Task: estimate the HSE06 ΔSCF on r2SCAN geometries result for the nearest metal to an H on metal at interstitial H (charge -1) in amorphous InGaZnO4 (cooled at 3 K/ps) (remark: not checked against measurements; a learned potential made the glass; without the cell's charged background, about 0.2 eV higher per unit of positive charge; most sites include a lasting rearrangement of the glass; most sites probably have a lower form).
Answer: ΔEB(In 3d) relative to the In average in the defect-free film (mean of 7 sites where the atom is In) -0.11 eV, In 3d XPS binding-energy shift from the element's average in the defect-free film (lowest of 7 sites occupied by In) -0.37 eV, highest indium 3d binding-energy shift among the 7 sites occupied by indium, with that element's mean in the defect-free film taken as zero 0.57 eV, ΔEB(Zn 2p) relative to the Zn average in the defect-free film (mean of 15 sites where the atom is Zn) -0.07 eV, Zn 2p XPS binding-energy shift from the element's average in the defect-free film (lowest of 15 sites occupied by Zn) -0.60 eV and highest zinc 2p binding-energy shift among the 15 sites occupied by zinc, with that element's mean in the defect-free film taken as zero 0.19 eV

Q: What does r2SCAN on HSE06 geometries give for the Mg–C complex (Mg_{Si}–C_{O}) in alpha-quartz silica (charge -1, spin 1/2, about C1 symmetry)?
A: The total spin population on the C atoms is 0.75 electrons, the total spin population on the Mg atoms is 0.00 electrons, the total spin population on the O atoms is 0.18 electrons and the total spin population on the Si atoms is 0.07 electrons.